First-principles data

Nb3Ta3Al2 (R32, no. 155)
functional: PET-OMAD-S (machine-learned potential)
volume: 17 Å³/atom